Simulation summary

cubic diamond (carbon), magnesium-vacancy complex, -1 charge state, S = 3/2, approximate C2h symmetry by HSE06 (remark: the ground state is unsure) -> total spin population on the C atoms 2.89 electrons, total spin population on the Mg atoms 0.11 electrons